Calculated properties

compound, space group, case, method, average nearest-neighbor distance [Å], vertical distance between the film's topmost and bottommost nuclei [Å], minimum interatomic distance [Å]
(110)-oriented GaCoTaLi surface, F-43m, 8.3 Å thick film, DFT (r2SCAN), 2.447, 8.870, 2.343